Calculated properties

Calculations on vapor-phase BCl₃ addition to OsO₄ producing OsO₃(BCl₂O)Cl with r2SCAN-D4//ωB97X-D3(BJ) (remark: not checked against measurements) yield a reaction enthalpy at 298 K of 18.4 kJ/mol.
Calculations on the gas-phase reaction Ru(dmbd)(CO)2 + Si(NH2)4 → RuH(NHSi(NH2)3)(dmbd)(CO)2 (second reactant: a molecular model of an amino group; surface modeled: silicon nitride; dmbd: 2,3-dimethylbutadiene) with PW6B95-D3(BJ)//ωB97X-D3(BJ) (remark: not checked against measurements; the new group bends back onto the metal, which a surface may not allow) yield a reaction enthalpy at 298 K of -28.2 kJ/mol.
Calculations on the ligand redistribution BH(CH₃)₂(g) + AlH₃(g) → BH₂CH₃(g) + AlH₂(CH₃)(g) with CCSD(T)//ωB97X-D3(BJ) (remark: not checked against measurements) yield a reaction enthalpy at 298 K of 9.9 kJ/mol.
With PW6B95-D3(BJ)//ωB97X-D3(BJ), we obtain for the ligand redistribution SiH₂I₂(g) + AlI₃(g) → SiHI₃(g) + AlHI₂(g) (remark: not checked against measurements) a reaction enthalpy at 298 K of 62.8 kJ/mol.
Calculations on the ligand redistribution WH₂(O)Cl₂(g) + SiH₄(g) → WH₃(O)Cl(g) + SiH₃Cl(g) with PW6B95-D3(BJ)//ωB97X-D3(BJ) (remark: not checked against measurements) yield a reaction enthalpy at 298 K of 19.3 kJ/mol.
Calculations on the gas-phase ligand exchange GeH2Cl2 + SiH4 → GeH3Cl + SiH3Cl with CCSD(T)//ωB97X-D3(BJ) (remark: not checked against measurements) yield a reaction enthalpy at 298 K of -17.5 kJ/mol.
Calculations on the gas-phase abstraction Ru(PhEt)(chd) + F → Ru(cyclo[C(CH2CH2)CHCHCHCHCH])(chd) + HF (PhEt: ethylbenzene, chd: 1,3-cyclohexadiene) with ωB97M-V//ωB97X-D3(BJ) (remark: this method missed its lab check on transition metals' reaction enthalpies) yield a reaction enthalpy at 298 K of -138.3 kJ/mol, a Gibbs energy of reaction at 100 °C and 1 bar of -146.1 kJ/mol, a Gibbs energy of reaction at 200 °C and 1 bar of -148.7 kJ/mol, a Gibbs energy of reaction at 300 °C and 1 bar of -151.6 kJ/mol and a Gibbs energy of reaction at 400 °C and 1 bar of -154.5 kJ/mol.
With CCSD(T)//ωB97X-D3(BJ), we obtain for the ligand redistribution TiH₃I(g) + AlH₃(g) → TiH₄(g) + AlH₂I(g) (remark: not checked against measurements) a reaction enthalpy at 298 K of 57.2 kJ/mol.